Calculated properties

With r2SCAN meta-GGA, we obtain for Ag substituting for Cu at the (101)[010] symmetric tilt grain boundary in θ-CuAl2 (1.08 solute atoms per nm²) (remark: a lower structure of the clean boundary exists) a smallest distance between an silver atom and any aluminum atom of 2.55 Å, a smallest distance between an silver atom and any copper atom of 2.58 Å, a Bader charge on the silver solute of -1.96 e and a segregation-induced normal expansion of the grain boundary, relative to the undecorated boundary of 0.06 Å.
Calculations on the second transition state in the aqueous cleavage of the P-O bond of PO(OH)2-OPO(OH)2 (a cluster model of phosphosilicate glass) by HF (3 further explicit waters, etchant at 1 mol/L, associative path; at this point: H transfer) with ωB97M-V/SMD//B3LYP-D4 yield a WBI(P–O_leaving) of 0.51, a q_IAO(central P) of 2.26 e and a q_IAO(leaving O) of -0.98 e.
Calculations on the reaction MoO2Cl2 → MoO2Cl* + Cl* at a full inhibitor layer of butyltrihydroxysilane (bound by Si(nBu)(OH)3 → SiC4H11O3* + ½ H2; 5.6 per nm²) on clean TiN(100) (1.78 nm² supercell) with r2SCAN+rVV10 (remark: not checked against measurements; from a constrained structure, not a true saddle; its electronic state is in doubt) yield a saddle-point energy relative to the isolated reactants of 5.08 eV, an Ea from the adsorbed state of 5.47 eV and a transition-state energy difference between the inhibited and uninhibited surfaces (inhibited − uninhibited, each at its best site) of 9.03 eV.
With CCSD(T)//PBE0-D3(BJ), we obtain for the gas-phase reaction AsCl → As + Cl a bond dissociation enthalpy at 298 K of 287.4 kJ mol⁻¹.
Calculations on the reaction N-H* + APTES → N-Si(OEt)2(C3H8N)* + EtOH (APTES = (3-aminopropyl)triethoxysilane) on amorphous Si3N4 surface with 4.3 NH2 nm⁻² and 4.3 NH nm⁻² (1.16 nm² supercell) with optB88-vdW//r2SCAN+rVV10 (remark: not checked against measurements; its edge-sharing tetrahedra may be unusually reactive; one patch of a glass that a learned potential made; the slab has a lower form) yield a reaction energy to the adsorbed products, relative to the separated reactants of -0.78 eV, a ΔE_rxn (separated reactants → separated products) of -0.03 eV, an overall reaction energy, separated reactants to separated products (annealed surface) of -0.31 eV and a desorption energy of the gaseous by-product of 0.75 eV.
Calculations on the reaction HfCl4 → HfCl3* + Cl* at a full inhibitor layer of ethanol (bound by EtOH → C2H5O* + ½ H2; 5.7 per nm²), less one molecule per cell, on clean ruthenium (0001) surface (cell footprint 1.57 nm², gas pressure set to 10 Pa) with transition-state theory on r2SCAN+rVV10 (remark: not checked against measurements; a higher saddle may lie on the way; an unconfirmed saddle; the inhibitors move aside, over an unknown barrier; with estimated vibrations) yield a lg(r_net / s⁻¹) per site, competing pathways excluded, T = 150 °C of 4.2, a lg(r_net / s⁻¹) per site, competing pathways excluded, T = 250 °C of 4.1 and a lg(r_net / s⁻¹) per site, competing pathways excluded, T = 350 °C of 4.0.
With HSE06 ΔSCF on r2SCAN geometries, we obtain for an O atom (neighbours Zn at 2.04 Å (which has 4 O), In at 2.07 Å (6 O), In at 2.24 Å (5 O), In at 2.29 Å (5 O); 2.71 Å from the defect) at an O vacancy (charge 0; the missing O was bonded to 3 In; nearest metals In at 1.3 Å, In at 1.9 Å, In at 2.6 Å, In at 3.6 Å and Zn at 3.8 Å) in amorphous 3:1:2 indium-gallium-zinc oxide (remark: not checked against measurements; a learned potential made the glass) an O 1s BE shift vs. mean O BE of the defect-free film of -0.20 eV.
Calculations on a Si atom (in SiH2; bonded to 2 H, and to 2 O of the surface) of reacted SiH2Cl2 (split into SiH2 (on O) and 2 × Cl (on Zr)) on hydroxylated monoclinic ZrO2(-111), with 4.5 bridging OH per nm² (coverage 0.75 per nm²) with r2SCAN+rVV10 (remark: other products may be lower) yield a minimum bond distance r_min(Si–H) of 1.45 Å, a d_max(Si–H) of 1.48 Å, a minimum Si–O bond distance to the substrate of 1.66 Å, a maximum Si–O bond distance to the substrate of 1.73 Å and a vertical distance above the highest heavy atom of the adsorbate-free surface of 0.9 Å.
Calculations on the reaction MoOF4* + BH2* → MoOF3* + BH2F* on Mo(110) with optB88-vdW//rev-vdW-DF2 (remark: this method puts whole depositions too far uphill) yield a reaction energy with each species adsorbed separately of -0.31 eV.
Calculations on CrB-type CaSi (space group Cmcm) with DFT (PBEsol) (remark: not checked against measurements) yield a ballistic conductance per unit area across the (111) plane of 0.346 ×10¹⁵ S/m² and an orientation-averaged ballistic conductance per unit area of 0.308 ×10¹⁵ S/m².
With r2SCAN meta-GGA, we obtain for N_O–N_O in anatase O2Ti (space group I41/amd) (ground-state configuration in each charge state) (remark: not checked against measurements) a relaxation volume at charge +4, Fermi level at the top of the valence band of 17.7 Å^3, a ΔV_rel (q = +4, EF = EC) of 15.5 Å^3, a strain derivative of the defect formation energy, dE_f/dε, for biaxial tension in the (001) plane, q = +4, EF at the VBM of -153 meV/% and a formation energy change per unit tensile strain under [100] uniaxial stress, q = +4, EF at the valence band maximum of -62 meV/%.
Calculations on the gas-phase reaction Al(iPr-amd)Cl2 → Al(CH3)Cl2 + CH3CH(CH3)NCNCH(CH3)CH3 (iPr-amd: N,N'-diisopropylacetamidinate) with RPBE//PBE0-D3(BJ) (remark: not checked against measurements) yield an enthalpy of reaction at 298 K of 197.2 kJ mol⁻¹.